Simulation summary

According to TASK, Pb$_2$MgHgS$_4$ in Pmm2, No. 25 (remark: doubtful: the gap is so narrow that the bands may be inverted) has a hole mass (harmonic mean over directions) of 0.349 m_e.

According to GLLB-SC, TlLi$_2$BiCl$_6$ in R-3, No. 148 (at 2 GPa) has a hole mass (harmonic mean over directions) of 0.744 m_e.